Simulation summary

## bilayer α-In₂Se₃-type Al₂Se₃ with neither fourfold side at the interface, sliding from AbBcA BaCcB to AbBcA CbAaC stacking, bottom-up stacking notation, uppercase anions
HSE06-D3(BJ) on r2SCAN+rVV10 geometries results
remark: not checked against measurements
change in the electrostatic potential rise from the vacuum below to the vacuum above: -26.0 mV
half the magnitude of the change in 2D out-of-plane polarization on switching: 0.115 pC/m